Task: estimate the SevenNet-l3i5 (machine-learned potential) result for SnNi2 (space group #227).
Answer: ΔE_f -0.06 eV per atom

Task: estimate the SCAN result for TaMo (space group Fd-3m) (remark: doubtful: it includes the strain energy of another functional's geometry).
Answer: ΔE_f -0.10 eV per atom

Task: estimate the WC result for 2H-CuAlO2 (space group P63/mmc) (remark: doubtful: it includes the strain energy of another functional's geometry).
Answer: ΔE_f -2.14 eV per atom

Q: What does r2SCAN give for In4SrBa3N4 (space group #107)?
A: The ΔE_f is -0.52 eV per atom.

Task: estimate the MS0 result for TaAl2C3 (space group #164).
Answer: ΔE_f 0.12 eV per atom

Q: What does r2SCAN give for SrBe2P2 (space group I4/mmm)?
A: The ΔE_f is -0.83 eV per atom.

Task: estimate the r2SCAN result for Zn3BaSi (space group #160).
Answer: ΔE_f -0.07 eV per atom

Task: estimate the BEEF-vdW result for Pd8V3Nb (space group #12).
Answer: ΔE_f -0.26 eV per atom

Q: What does vdW-DF2 give for IrMoGeSi (space group #99) (remark: doubtful: it includes the strain energy of another functional's geometry)?
A: The ΔE_f is 0.28 eV per atom.

Task: estimate the PBEsol result for NiTiSi4 (space group #166).
Answer: ΔE_f -0.43 eV per atom

Task: estimate the optB88-vdW result for RhCuMo2 (space group #123).
Answer: ΔE_f 0.07 eV per atom

Q: What does LDA give for Ti4C2SSe (space group #187)?
A: The ΔE_f is -1.33 eV per atom.

Task: estimate the SevenNet-l3i5 (machine-learned potential) result for LaRu2Ga2B (space group P4/mmm).
Answer: ΔE_f -0.59 eV per atom

Task: estimate the HSE06 result for Pt4NiAl3 (space group #139).
Answer: ΔE_f -0.98 eV per atom

Q: What does SevenNet-l3i5+D3(BJ) (machine-learned potential) give for SnAg2MgSe4 (space group #121)?
A: The ΔE_f is -0.43 eV per atom.

Task: estimate the SCAN+rVV10 result for Sn2VNb3 (space group #38).
Answer: ΔE_f -0.19 eV per atom